DFT results

* CaMo6S8 in R-3, (10-11) surface, ending in half a plane of Ca over S: DFT (r2SCAN) vertical relaxation of surface calcium (negative towards the centre of the slab) -1.20 angstrom
* orthorhombic Nb2B3 in Cmcm, (010) slab, Nb-terminated, with B beneath: DFT (r2SCAN) vertical relaxation of surface niobium (negative towards the centre of the slab) -0.05 angstrom
* orthorhombic HgSnSe in Cmme, (111) slab, terminated by half a layer of Hg, with Sn beneath: r²SCAN+rVV10 vertical relaxation of surface mercury (negative towards the centre of the slab) 0.00 angstrom
* tetragonal Y2NiRu in P4/mmm, (100) slab, terminated by half a layer of NiRu, with 2 Y beneath: DFT (r2SCAN) vertical relaxation of surface nickel (negative towards the centre of the slab) -0.44 angstrom, vertical relaxation of surface ruthenium (negative towards the centre of the slab) -0.42 angstrom
* monoclinic Nb6O in C2/m, (001) slab, terminated by half a layer of O, with 2 Nb beneath: DFT (r2SCAN) vertical relaxation of surface oxygen (negative towards the centre of the slab) -0.21 angstrom
* marokite (CaMn2O4), (010) slab, terminated by half a layer of O, with O beneath: r²SCAN+U vertical relaxation of surface oxygen (negative towards the centre of the slab) -0.40 angstrom
* cubic dirhodium phosphide in Fm-3m, (111) slab, Rh-terminated, with P beneath: DFT (r2SCAN) vertical relaxation of surface rhodium (negative towards the centre of the slab) -0.07 angstrom
* Sr2Pd2Ge in Fdd2, (010) surface, ending in half a plane of Ge over Sr: DFT (r2SCAN) vertical relaxation of surface germanium (negative towards the centre of the slab) -0.31 angstrom